Computed values

## one C atom interacting with a free-standing 1H-WSe₂ monolayer containing one V_Se on its top face, resting site of an atom coming from above
r²SCAN+rVV10 results
guest z-position relative to the sheet's mid-plane, positive upward: 0.79 Å
Bader effective charge of C: -1.04 e
magnetic moment of C inside the projector-augmented-wave sphere: 0.00 Bohr magnetons
d_min(guest C–sheet W): 2.02 Å
greatest distance by which a membrane atom is displaced: 0.08 Å
total spin magnetic moment: 0.00 Bohr magnetons

## one Nb atom on a free-standing trigonal-prismatic (1H) WS₂ monolayer missing two adjacent S atoms from its upper face, at the saddle point for penetration through the sheet
r²SCAN+rVV10 results
vertical displacement from the sheet midplane, upward positive: -2.23 Å
QB(Nb): 1.22 e
μ_Nb (Hirshfeld): 0.67 Bohr magnetons
total magnetic moment: 1 Bohr magnetons
minimum Nb–S separation: 2.21 Å
minimum Nb–W separation: 2.73 Å

## one niobium atom on an unsupported 1T-phase HfS₂ monolayer with one sulfur vacancy on the upper side, adatom arriving from the upper side, at its relaxed position
r²SCAN+rVV10 results
remark: this method missed its lab check
vertical displacement from the sheet midplane, upward positive: 2.17 Å

## one Y atom on suspended single-layer 1H-MoTe₂ with one O substituting for Te on the upper side, at its energetically most favourable site
r²SCAN+rVV10 results
remark: at its deepest site the atom has taken the place of one Mo, which it pushed off
vertical displacement from the sheet midplane, upward positive: 0.35 Å
QB(Y): 1.73 e
μ_Y (Hirshfeld): 0.10 Bohr magnetons
total magnetic moment: 1 Bohr magnetons
minimum Y–O separation: 2.06 Å
minimum Y–Mo separation: 2.75 Å